BaCaH2N2 (I41md) was studied in TPSS, where its formation energy equals -0.62 eV per atom.